| compound | symmetry | system | theory | remark | top optical phonon [cm⁻¹] | experiment |
|---|---|---|---|---|---|---|
| Ga4B2As3Sb3 | P3m1, no. 156 | +1.5% biaxial strain in the (0001) plane | PBEsol | without LO-TO splitting | 623 | - |
| Cs2KCoH6 | Fm-3m, no. 225 | - | HSE06 | without LO-TO splitting | 1687 | - |
| SnGe6Si | P3m1, no. 156 | at 1.5 GPa | N12 | without LO-TO splitting | 370 | - |
| hcp Ru | P63/mmc, no. 194 | +3% uniaxial strain along [11-20] | HSE06 | without LO-TO splitting | 261 | - |
| Pb2TaO4 | I4/mmm | at 2 GPa | r²SCAN | without LO-TO splitting | 574 | - |
| C49 TiSi2 | Cmcm, no. 63 | +4.5% uniaxial strain along [001], other dimensions held | PBEsol | without LO-TO splitting | 419 | - |
| ScZrTaO6 | P42nm, no. 102 | +2.4% biaxial strain in the (001) plane | r²SCAN | without LO-TO splitting | 794 | - |
| Na2LaBiTeS3 | Pm, no. 6 | -0.5% uniaxial strain along [001] | PBEsol | without LO-TO splitting | 245 | - |
| SrMg5 | P6/mmm, no. 191 | - | HISS | without LO-TO splitting | 281 | - |
| zinc-blende BeS | F-43m | -0.5% biaxial strain in the (111) plane | PBEsol | without LO-TO splitting | 583 | - |
| PtN2O2 | R-3m, no. 166 | at 3 GPa | r2SCAN+rVV10 | without LO-TO splitting | 2419 | - |
| Cu2CdHfSe2Te2 | Fmm2, no. 42 | - | PBEsol | without LO-TO splitting | 229 | - |
| TaNbCu3Al3 | P4mm | +3% biaxial strain in the (001) plane, other dimensions held | r²SCAN | without LO-TO splitting | 308 | - |
| SrSnO3 | R-3c | - | PBEsol | without LO-TO splitting | 733 | - |
| delafossite PtCoO2 | - | -1.2% biaxial strain in the (0001) plane | HSE06 | without LO-TO splitting | 781 | unstrained PtCoO2 (delafossite, R-3m): highest zone-centre phonon = 728 cm⁻¹ (A1g, highest of Raman-active modes only, Raman scattering) |
| AgZnAsO4 | I-4, no. 82 | +0.75% biaxial strain in the (001) plane | r²SCAN | without LO-TO splitting | 829 | - |
| YCrF6 | R-3, no. 148 | - | PBEsol | without LO-TO splitting | 641 | - |
| L12 HfPt3 | Pm-3m, no. 221 | -2.25% biaxial strain in the (001) plane | PBEsol | without LO-TO splitting | 184 | - |
| TiPt4Al | Cmmm, no. 65 | +1% biaxial strain in the (001) plane | r²SCAN | without LO-TO splitting | 362 | - |
| AuGaSe2 | P1, no. 1 | on the lattice of AuGaTe2 | HSE06+D3(BJ) | without LO-TO splitting | 278 | - |
| Ag3AsSe4 | P-43m, no. 215 | - | SevenNet-0 (machine-learned potential) | without LO-TO splitting | 219 | - |
| InSnSb | P3m1, no. 156 | - | HSEsol | without LO-TO splitting | 131 | - |
| Al2PSb | R3m, no. 160 | at 3 GPa | r²SCAN | without LO-TO splitting | 440 | - |
| Li4CuNF2 | Immm | - | PBEsol | without LO-TO splitting | 944 | - |
| Ir2Pt | Immm, no. 71 | - | PBEsol | without LO-TO splitting | 169 | - |
| BaTiP2 | R-3m | - | PET-OMat-S (machine-learned potential) | without LO-TO splitting | 294 | - |
| LiSeSbS | Pm | - | HSE06 | without LO-TO splitting | 358 | - |
| ZrSi2O6 | P-31m, no. 162 | - | PBEsol | without LO-TO splitting | 810 | - |
| Cu2InGaSe4 | I-4, no. 82 | - | PBEsol | without LO-TO splitting | 231 | - |
| WO3 | Pbcn, no. 60 | - | HSE06 | without LO-TO splitting | 1111 | - |
| AlB3NAs3 | Pm, no. 6 | - | HSE06 | without LO-TO splitting | 977 | - |
| BaPt3O6 | Cmmm, no. 65 | - | r²SCAN | without LO-TO splitting | 678 | - |